tetragonal C1 Cr2 La1 Si2 [P4/mmm] (-1% uniaxial strain along [001]) was studied in LDA, where its mean density of states in a window of roughly ±0.2 eV centred on EF equals 0.695 states/eV per atom, its elastic strain energy equals 1.248 meV/atom and its σ (uniaxial, tension positive) equals -2.835 GPa. Within PBEsol, rhombohedral Ge2 Pb5 S5 Se2 [R3m] is found to have a lowest zone-center optical phonon frequency (negative if imaginary) of -61.54 cm⁻¹. tetragonal Co1 Fe1 Si1 Ti1 [I-4m2] was studied in PBEsol+DMFT, where its theoretical band-gap energy equals 0.0 eV. MoPd4 [I4/m] (+1% biaxial strain in the (001) plane) was studied in MEAM (force field), where its lowest zone-center optical phonon frequency (negative if imaginary) equals 118.3 cm⁻¹. Within r²SCAN+SOC, tetragonal Al1 Ir2 Y1 Zr1 [I-4m2] is found to have a mean density of states in a window of roughly ±0.2 eV centred on EF of 0.657 states/eV per atom. BaNiCu2 [R3m] was studied in AM05, where its V/N equals 20 Å³/atom. BaVNiP2 [I-4m2] was studied in HSE06, where its magnetic moment per atom equals 0.2 μ_B/atom. Within DD-r²SCANH, In2AlGaS4 [Cm] (+1% biaxial strain in the (010) plane) is found to have a theoretical band-gap energy of 1.9 eV.